Computed values

## cubic Ho4PdGa12(1 1 1) in Im-3m, no. 229
PET-MAD, on structures that it relaxed and DFT didn't results
remark: on (111), next to Ga and Ho
MLIP energy of adjacent coadsorbed N2 fragments (MLIP-relaxed structures): -0.35 eV